1. orthorhombic Al₃BC₃(011) slab in Imm2, no. 44: r2SCAN (remark: perhaps lowered by a distortion) surface formation energy 1.8 J/m^2
2. cubic RhAlSb in F4̄3m, no. 216: PBEsol heat of formation -0.6 eV/atom
3. orthorhombic CuGe₂N₃ in Cmc2₁, no. 36: r2SCAN heat of formation 0.0 eV/atom
4. hexagonal GaTe in P6₃/mmc, no. 194, elements: metals: r2SCAN+rVV10 ΔE for the lowest-energy site swap of two unlike atoms 3.11 eV
5. tetragonal Ba₃GaTe₄Br in I4/mcm, no. 140: PBEsol shear modulus of elasticity 19 GPa, Young's modulus (Y) 47 GPa
6. tetragonal V₅NiRh₂(101) slab in P4̄m2, no. 115: r2SCAN surface formation energy 2.8 J/m^2
7. trigonal SrZr₂CN₂ in P3̄m1, no. 164: r2SCAN cell volume per atom 14 Å^3/atom
8. orthorhombic BiRhHf₁₅Ti₇O₄₈ in Cmm2, no. 35: r2SCANh cell volume per atom 12 Å^3/atom
9. Ac2InAlO6 in R-3: HSE06 calculated Eg (direct) 5.58 eV
10. tetragonal ZrPt₅Al(111) slab in P4/mmm, no. 123: r2SCAN surface formation energy 2.1 J/m^2
11. tetragonal CuBO₂ in I4̄2d, no. 122: r2SCAN magnetic moment 0.0 μB per atom
12. hexagonal Y₃Sc₂Sn₃ in P6₃/mcm, no. 193: r2SCAN K0 71 GPa